Computed values

crystal, space group, case, theory, remark, average volume per atom [Å³ per atom]
WMoS4, P-6m2, -2% uniaxial strain along [1-100], GFN1-xTB (tight binding), doubtful: it relaxed to a cell whose proportions differ from the given one's by over 8%, 17.1